DFT results

When the reaction Hf(NMe2)4 → Hf(NMe2)3* + NMe2* (Hf(NMe2)4 = tetrakis(dimethylamido)hafnium) at a full inhibitor layer of butanethiol (bound by BuSH → C4H9S* + H*; 0.8 per nm²) on bare noncrystalline HfO2 (surface cell area 1.19 nm²) is calculated with HSE06-D3(BJ)//r2SCAN+rVV10 (remark: not checked against measurements; an unconfirmed saddle; one patch of a glass that a learned potential made), the transition-state energy referenced to the reactants at infinite separation is -2.06 eV, the transition-state energy relative to the adsorbed state is 1.27 eV and the TS energy on the inhibited surface relative to that on the uninhibited surface, each at its best site is 1.59 eV. We ran optB88-vdW//r2SCAN+rVV10 on the reaction HfCp(NMe2)3 → Hf(C5H5)(NMe2)2* + NMe2* (HfCp(NMe2)3 = (cyclopentadienyl)tris(dimethylamido)hafnium) on wurtzite CoO(0001) with 5.7 bridging OH per nm² (a model of native cobalt oxide) (surface cell area 1.40 nm²) (remark: r2SCAN+rVV10 missed its lab check on barriers; a lower path may exist; this method nearly closes the oxide's gap) and found that its transition-state energy referenced to the reactants at infinite separation is -1.38 eV. We ran r2SCAN+rVV10 on the reaction Hf(NMe2)4 → Hf(NMe2)3* + NMe2* (Hf(NMe2)4 = tetrakis(dimethylamido)hafnium) at a full inhibitor layer of diethyl disulfide (bound by Et2S2 → 2 C2H5S*; 2.5 per nm²) on bare (0001) face of ruthenium (surface cell area 1.57 nm²) (remark: not checked against measurements; the inhibitors move aside, over an unknown barrier) and found that its transition-state energy referenced to the reactants at infinite separation is 1.90 eV, its transition-state energy relative to the adsorbed state is 2.59 eV, its TS energy on the inhibited surface relative to that on the uninhibited surface, each at its best site is 5.10 eV and its reaction energy to the adsorbed products, relative to the separated reactants is 1.34 eV. We ran r2SCAN+rVV10 on the reaction RuO4 → RuO3* + O* at a full inhibitor layer of methanesulfonic acid (bound by MeSO3H → CH3SO3* + ½ H2; 5.6 per nm²) on bare TiN(100) (1.78 nm² cell) (remark: not checked against measurements; from a constrained structure, not a true saddle; its electronic state is in doubt) and found that its transition-state energy referenced to the reactants at infinite separation is 3.26 eV and its TS energy on the inhibited surface relative to that on the uninhibited surface, each at its best site is 10.25 eV. We ran optB88-vdW//r2SCAN+rVV10 on the reaction Si(OH)(OtBu)3 → Si(OH)(OtBu)2* + OtBu* (Si(OH)(OtBu)3 = tris(tert-butoxy)(hydroxy)silane) at a full inhibitor layer of aniline (bound by aniline → C6H6N* + ½ H2; 2.6 per nm²), less one molecule per cell, on bare (110) face of molybdenum (surface cell area 1.54 nm²) (remark: not checked against measurements) and found that its transition-state energy referenced to the reactants at infinite separation is 1.28 eV, its transition-state energy relative to the adsorbed state is 2.86 eV, its TS energy on the inhibited surface relative to that on the uninhibited surface, each at its best site is 2.79 eV and its reaction energy to the adsorbed products, relative to the separated reactants is 0.10 eV. We ran r2SCAN+rVV10 on the reaction MoOF4 → MoF4* + O* at a full inhibitor layer of butanethiol (bound by BuSH → C4H9S* + ½ H2; 6.1 per nm²) on bare (110) face of tungsten (surface cell area 1.48 nm²) (remark: not checked against measurements; from a constrained structure, not a true saddle; the inhibitors move aside, over an unknown barrier; the top may be a constrained point on the way into the layer) and found that its transition-state energy referenced to the reactants at infinite separation is 0.32 eV and its TS energy on the inhibited surface relative to that on the uninhibited surface, each at its best site is 4.59 eV. When the reaction [C2H2N3]* + Ru(EtCp)2 → EtCp* + [C2H2N3]Ru(EtCp)* (Ru(EtCp)2 = bis(ethylcyclopentadienyl)ruthenium) at a full inhibitor layer of 1,2,4-triazole (bound by triazole → C2H2N3* + ½ H2; 5.4 per nm²) on bare (111) face of copper (surface cell area 1.48 nm²) is calculated with r2SCAN+rVV10 (remark: not checked against measurements; from a constrained structure, not a true saddle; its electronic state is in doubt), the transition-state energy referenced to the reactants at infinite separation is 3.56 eV and the transition-state energy relative to the adsorbed state is 4.31 eV. When the reaction [C6H5N]H* + Hf(NMe2)4 → [C6H5N]Hf(NMe2)3* + HNMe2 (Hf(NMe2)4 = tetrakis(dimethylamido)hafnium) at a full inhibitor layer of aniline (bound by aniline → C6H6N* + H*; 1.4 per nm²) on dried amorphous SiO2, with strained, exposed Si and 1.4 free OH per nm² (1.45 nm² cell) is calculated with HSE06-D3(BJ)//r2SCAN+rVV10 (remark: not checked against measurements; a higher saddle may lie on the way; an unconfirmed saddle; one patch of a glass that a learned potential made; the slab has a lower form), the transition-state energy referenced to the reactants at infinite separation is -0.39 eV and the transition-state energy relative to the adsorbed state is 1.44 eV.